{"formula": "PtAl2 (platinum dialuminide)", "sg": "#225", "case": "Bi diffusion by exchange with a vacancy, substitutional on the Al site, paired with V_Al", "xc": "RPBE on r2SCAN geometries", "remark": "the same calculation in r2SCAN missed its lab check", "activation energy of diffusion at a fixed vacancy concentration [eV]": 0.44}
{"formula": "RuTi", "sg": "Pm-3m", "case": "Be migration by the vacancy mechanism, on Ru's site, paired with a vacancy of Ru", "xc": "RPBE on r2SCAN geometries", "remark": "the same calculation in r2SCAN missed its lab check; a structure wasn't relaxed in its final electronic state; an upper bound", "activation energy of diffusion at a fixed vacancy concentration [eV]": 3.72}